According to r2SCAN, Zn$_{3}$BeS$_{4}$ (P-43m) (at T = 300 K) has a phonon frequency at 50% of cumulative κ$_{lat}$ (grain size 100 nm) of 79 cm⁻¹ and a phonon frequency at 90% of cumulative κ$_{lat}$ (grain size 100 nm) of 129 cm⁻¹.

According to r2SCAN+rVV10, Ca$_{3}$Mg$_{2}$Cu$_{2}$Sb$_{4}$ (P-3m1) (at T = 300 K) has a phonon frequency at 50% of cumulative κ$_{lat}$ (grain size 100 nm) of 62 cm⁻¹ and a phonon frequency at 90% of cumulative κ$_{lat}$ (grain size 100 nm) of 115 cm⁻¹.

According to r2SCAN+rVV10, Cd$_{4}$Se$_{3}$S (Pmn2$_{1}$) (at T = 300 K) has a phonon frequency at 50% of cumulative κ$_{lat}$ (grain size 100 nm) of 34 cm⁻¹ and a phonon frequency at 90% of cumulative κ$_{lat}$ (grain size 100 nm) of 96 cm⁻¹.

At the r2SCAN+rVV10 level, HgCdS$_{2}$ (P-4m2) (at T = 300 K) shows a phonon frequency at 50% of cumulative κ$_{lat}$ (grain size 100 nm) of 53 cm⁻¹ and a phonon frequency at 90% of cumulative κ$_{lat}$ (grain size 100 nm) of 115 cm⁻¹.